r2SCAN+rVV10//rev-vdW-DF2 predicts that C2H5 loss from Zn(C2H5)2* to give Zn(C2H5)* and C2H5* on Rh(111) with a pre-existing adlayer of 5.0 C2H5 per nm² (in-plane cell area 1.01 nm²) (remark: the same calculation in rev-vdW-DF2 missed its lab check on clean surfaces' barriers; an adsorbed state may be short-lived; only a state on top of the layer, and a chemisorbed one may have been missed; the saddle has no imaginary mode on a rigid slab; getting through the layer probably has a higher barrier; the saddle is mainly another motion than the bond's breaking; the slab's lower magnetic state isn't used; the top lies below the separated reactants or products) has an activation barrier from the adsorbed reactant of -0.16 eV.

RPBE//rev-vdW-DF2 predicts that the reaction Cu(hfac)(cod)* → Cu(cod)* + hfac* on Al-terminated θ-CuAl2(001) precovered with 15.9 Al per nm² (1.83 nm² cell, cod: 1,5-cyclooctadiene, hfac: hexafluoroacetylacetonate) (remark: the surface itself rearranges; the saddle has no imaginary mode on a rigid slab) has an activation barrier from the adsorbed reactant of 0.15 eV.

rev-vdW-DF2 predicts that the reaction Ti(N(CH3)2)3(Cp)* → Ti(N(CH3)2)2(Cp)* + N(CH3)2* on Si-terminated C54-TiSi2(111) precovered with 17.6 Ti per nm² (in-plane cell area 1.82 nm²) (remark: this method missed its lab check on clean surfaces' barriers; the program warned about an electronic state; an adsorbed state may be short-lived; the surface itself rearranges) has an activation barrier from the adsorbed reactant of 0.57 eV.

RPBE//rev-vdW-DF2 predicts that bond cleavage in H2O* to yield OH* and H* on Ir(111) with an acetylacetonate adlayer of 3.1 ligands nm⁻² (1.61 nm² cell, acac: acetylacetonate) (remark: the layer rearranges into a lower form than its reference; the layer has a lower arrangement that the search missed; the barrier may be too high, as the path starts above the reactants' lowest state; counts from the reactant's rearranged layer; the top may be too high, as its layer is in a higher form than the reactant's; the search may have missed a lower arrangement of the layer; the top lies below the separated reactants or products) has an activation barrier from the adsorbed reactant of 0.89 eV.

r2SCAN+rVV10//rev-vdW-DF2 gives the reaction CH2CN* → CHCN* + H* on Hf/N-terminated HfN(100) (remark: the same calculation in rev-vdW-DF2 missed its lab check) an activation barrier from the adsorbed reactant of 1.22 eV.

r2SCAN+rVV10//rev-vdW-DF2 predicts that the reaction MoF6* → MoF5* + F* on Mo(321) precovered with 5.4 Si per nm² (1.11 nm² cell) (remark: the same calculation in rev-vdW-DF2 missed its lab check on clean surfaces' barriers; further bonds break past the saddle) has an activation barrier from the adsorbed reactant of 0.37 eV and an energy of the transition state relative to the gas-phase reactant of -2.30 eV.

RPBE//rev-vdW-DF2 gives the reaction Co(CO)3(NO)* → Co(CO)3* + NO* on Co/Si-terminated CoSi(100) precovered with 20.5 Co per nm² (1.17 nm² cell) (remark: an adsorbed state may be short-lived; it may split as it lands) an activation barrier from the adsorbed reactant of 0.11 eV.

r2SCAN+rVV10//rev-vdW-DF2 gives the reaction Ni(iPr-amd)2* → Ni(CH3CH(CH2)NC(CH3)NCH(CH3)CH3)(iPr-amd)* + H* on Al/Ni-terminated NiAl(110) precovered with 21.9 Ni per nm² (1.64 nm² cell, iPr-amd: N,N'-diisopropylacetamidinate) (remark: the same calculation in rev-vdW-DF2 missed its lab check on clean surfaces' barriers; may include the slab's own magnetism; the barrier may be far too high, as the path may not begin at the reactant's lowest pose; the surface itself rearranges; the program warned about an electronic state) an activation barrier from the adsorbed reactant of 1.49 eV.

RPBE//rev-vdW-DF2 gives the reaction Ru(CO)4* → Ru(CO)3* + CO* on Ru/Si-terminated CsCl-type RuSi(110) precovered with 10.3 H per nm² (in-plane cell area 0.97 nm²) (remark: the layer rearranges into a higher form than its reference, and a lower one may exist; it may split as it lands; only an estimate, as no saddle converged) an activation barrier from the adsorbed reactant of 0.07 eV.

r2SCAN+rVV10//rev-vdW-DF2 gives scission of surface-bound CH3NH into surface-bound CH3 and NH on the Al/Ru termination of RuAl(110) (remark: the same calculation in rev-vdW-DF2 missed its lab check; the slab's lower magnetic state isn't used) an activation barrier from the adsorbed reactant of 1.35 eV.

rev-vdW-DF2 predicts that Mo(NH3)Br3* → Mo(HBr)(NH2)Br2* on the Mo/N-terminated β-Mo2N(001) surface (remark: this method missed its lab check; the barrier may be too low, as DFT didn't follow the whole path; the barrier may be far too high, as the path may not begin at the reactant's lowest pose) has an activation barrier from the adsorbed reactant of 1.91 eV.

rev-vdW-DF2 predicts that the reaction Ni(EtCp)2* → Ni(EtCp)* + (EtCp)* on Ni/Si-terminated NiSi(111) precovered with 2.6 Si per nm² (in-plane cell area 1.54 nm²) (remark: this method missed its lab check on clean surfaces' barriers; DFT didn't follow the whole path) has an activation barrier from the adsorbed reactant of 1.39 eV and an energy of the transition state relative to the gas-phase reactant of -0.49 eV.

RPBE//rev-vdW-DF2 predicts that the reaction SiH4* → SiH3* + H* on Si-terminated tetragonal WSi2(112) precovered with 16.9 F per nm² (1.24 nm² cell) (remark: the surface itself rearranges; the layer has a lower arrangement that the search missed; the layer rearranges into a higher form than its reference, and a lower one may exist; may include a further rebuilding of the surface; the reactant is unbound in this method, so this means little) has an activation barrier from the adsorbed reactant of 2.36 eV.

r2SCAN+rVV10//rev-vdW-DF2 gives the reaction HCOOH* → COOH* + H* on Ru(0001) precovered with 1.3 dmpd per nm² (1.59 nm² cell, dmpd: 2,4-dimethylpentadienyl) (remark: the same calculation in rev-vdW-DF2 missed its lab check on clean surfaces' barriers; the saddle has no imaginary mode on a rigid slab) an activation barrier from the adsorbed reactant of 0.16 eV and a reverse activation barrier from the separately adsorbed products of 1.14 eV.

r2SCAN+rVV10//rev-vdW-DF2 gives cyclo[CCCHCHCHCH]* to CCHCHCHCHC* over Si-terminated Mo5Si3(110) (remark: the same calculation in rev-vdW-DF2 missed its lab check) an activation barrier from the adsorbed reactant of 1.71 eV.

RPBE//rev-vdW-DF2 gives the cleavage of cyclo[C(CH3)(SiI2)CHCHCHCH]* to cyclo[C(CH3)(SiI)CHCHCHCH]* + I* on HfSi(210), Si termination, with axis lengths b < c < a (remark: the top lies below the separated reactants or products) an activation barrier from the adsorbed reactant of -0.27 eV.

rev-vdW-DF2 predicts that the decomposition of chemisorbed or physisorbed SiH3I to surface-bound SiH3 and I on Co/Si-terminated CoSi2(110) (remark: this method missed its lab check; it probably has a faster way to split) has an activation barrier from the adsorbed reactant of 0.08 eV and an energy of the transition state relative to the gas-phase reactant of -1.36 eV.

optB88-vdW//rev-vdW-DF2 predicts that Al(CH3)Cl2(ads) → Al(CH3)Cl(ads) + Cl(ads) on Al/Cu-terminated η2-CuAl(001) in the b < c < a axis setting (remark: the same calculation in rev-vdW-DF2 missed its lab check) has an activation barrier from the adsorbed reactant of 0.42 eV and an energy of the transition state relative to the gas-phase reactant of -1.70 eV.

rev-vdW-DF2 predicts that SiH3Cl* → SiH3* + Cl* on I-precovered, Si-terminated TaSi2(10-12) (6.5 I/nm²) (in-plane cell area 1.53 nm²) (remark: this method missed its lab check on clean surfaces' barriers; the surface itself rearranges; an adsorbed state may be short-lived; the barrier may be far too high, as the path may not begin at the reactant's lowest pose; the search may have missed a lower arrangement of the layer) has an activation barrier from the adsorbed reactant of 1.74 eV.

RPBE//rev-vdW-DF2 gives the reaction Al(CH3CH(CH2)CH3)F2* → Al(CH3CH(CH2)CH3)F* + F* on Al-terminated D023-ZrAl3(110) an activation barrier from the adsorbed reactant of 0.42 eV and an energy of the transition state relative to the gas-phase reactant of -0.84 eV.

rev-vdW-DF2 predicts that the reaction Ti(N(CH3)2)3(Cp)* → Ti(cyclo[CCHCHCHCH])(N(CH3)2)3* + H* on N/Ti-terminated TiN(100) (remark: this method missed its lab check) has an activation barrier from the adsorbed reactant of 0.91 eV.

rev-vdW-DF2 predicts that the reaction SiH3CH3* → SiH2CH3* + H* on Si-terminated IrSi(011) (axes b < a < c) precovered with 8.9 CH3 per nm² (in-plane cell area 1.57 nm²) (remark: this method missed its lab check on clean surfaces' barriers; the layer rearranges into a lower form than its reference; the layer has a lower arrangement that the search missed; counts from the reactant's rearranged layer; the top may be too high, as its layer is in a higher form than the reactant's) has an activation barrier from the adsorbed reactant of 2.06 eV.

r2SCAN+rVV10//rev-vdW-DF2 predicts that the reaction Al(C2H5)F* → Al(C2H5)* + F* on Al-terminated Ni2Al3(10-11) (remark: the same calculation in rev-vdW-DF2 missed its lab check) has an activation barrier from the adsorbed reactant of 0.23 eV.

RPBE//rev-vdW-DF2 predicts that Al(acac)(CH3)2 → Al(CH3)2 + acac, all adsorbed on Pt(111) (acac: acetylacetonate) (remark: a bond is so stretched that an adsorbate may be little more than its pieces; a reactant or product has no intact minimum; further bonds break past the saddle; the reactant is unbound in this method, so this means little) has an activation barrier from the adsorbed reactant of 0.43 eV.

r2SCAN+rVV10//rev-vdW-DF2 gives Ni(CH2CHCH2)2* dissociation to Ni(CH2CHCH2)(CH2CCH2)* + H* on Ni-terminated δ-Ni2Si(100) (cell axes ordered b < a < c) (remark: the same calculation in rev-vdW-DF2 missed its lab check) an activation barrier from the adsorbed reactant of 0.97 eV.

r2SCAN+rVV10//rev-vdW-DF2 gives the reaction CH3OH* → CH3* + OH* on Mo/Si-terminated tetragonal MoSi2(110) (remark: the same calculation in rev-vdW-DF2 missed its lab check) an activation barrier from the adsorbed reactant of 1.64 eV and an energy of the transition state relative to the gas-phase reactant of 0.68 eV.

r2SCAN+rVV10//rev-vdW-DF2 predicts that the reaction Ti(N(CH3)2)2Cl2* → Ti(CH3NCH2)(N(CH3)2)Cl2* + H* on Al-terminated γ-TiAl(110) precovered with 6.6 H per nm² (in-plane cell area 1.37 nm²) (remark: the same calculation in rev-vdW-DF2 missed its lab check on clean surfaces' barriers; the energy of spin polarization is rev-vdW-DF2's; the layer rearranges into a lower form than its reference; the layer has a lower arrangement that the search missed; counts from the reactant's rearranged layer; the top may be too high, as its layer is in a higher form than the reactant's; the slab's lower magnetic state isn't used) has an activation barrier from the adsorbed reactant of 1.88 eV.